First-principles data

When unstrained CaWO4 (scheelite, I41/a) is measured, the highest zone-centre phonon is 912 cm⁻¹ (single crystal, Raman, Ag mode). r2SCAN gives scheelite CaWO<sub>4</sub> ([001], [110] shear strain component = +1.5%) (remark: without LO-TO splitting) a highest optical phonon frequency at Γ of 925 cm⁻¹.
HSE06 predicts that M'-type GdTaO<sub>4</sub> ((001)-plane biaxial strain: +2%) (remark: without LO-TO splitting) has a highest optical phonon frequency at Γ of 804 cm⁻¹.
PBEsol gives intermetallic Cu<sub>2</sub>PdZn<sub>3</sub> (P4/mmm) (remark: without LO-TO splitting) a highest optical phonon frequency at Γ of 208 cm⁻¹.
PBEsol predicts that the magnesium cadmium telluride MgCd<sub>3</sub>Te<sub>4</sub> (Pmm2) ([001], [010] shear strain component = +1.2%) (remark: without LO-TO splitting) has a highest optical phonon frequency at Γ of 251 cm⁻¹.
HSE06 predicts that intermetallic ZrTaAl (Imma) (remark: without LO-TO splitting) has a highest optical phonon frequency at Γ of 414 cm⁻¹.
PBEsol predicts that intermetallic Hf<sub>3</sub>Ru<sub>2</sub>Cu (P4/mmm) (remark: without LO-TO splitting) has a highest optical phonon frequency at Γ of 204 cm⁻¹.
EAM (force field) gives intermetallic MgZr<sub>3</sub> (Pmm2) (remark: without LO-TO splitting) a highest optical phonon frequency at Γ of 304 cm⁻¹.
HSE06 gives VRuIrGa (F-43m) (at 4.5 GPa) (remark: without LO-TO splitting) a highest optical phonon frequency at Γ of 245 cm⁻¹.